Task: estimate the DFT (PBEsol) result for Ge1 Hf2 O8 Si1 (I-4) (+0.8% biaxial strain in the (001) plane).
Answer: cell parameter a 4.818 Å, c-axis lattice parameter 10.34 Å, crystal density 8.108 g/cc, ⟨d_NN⟩ 1.794 Å, min. Ge–1NN distance 1.778 Å and longest center-to-vertex distance in the Ge coordination polyhedron 1.778 Å

Task: estimate the HSE06 hybrid DFT result for wolframite-type ScTaO₄.
Answer: calculated E_g 5.76 eV